Computed values

r²SCAN run on tantalum monocarbide in #225, chlorine hopping between interstitial positions, kick-out configuration with Cl in place of C at the energy minimum, taken at the highest saddle for 3D migration, with 4 C and 3 Ta around Cl finished: d_min(Cl-C) = 1.89 angstrom, d_min(Cl-Ta) = 2.23 angstrom, distance from Cl to the nearest ideal C lattice site = 1.48 angstrom, Cl hop length = 1.32 angstrom